NaTi5Se8 [C2/m], neutral Se vacancy (site 4 of 4), 28-atom cell, from the pure elements | DFT (r2SCAN) | defect formation energy 3.0 eV